Computed values

DD-RSH-CAM predicts that Fe(Mg) in magnesium aluminate spinel (Fd3̄m, #227) (remark: a further charge may be stable; this method missed its lab check) has a lower limit of the stable charge states of 0.00 e.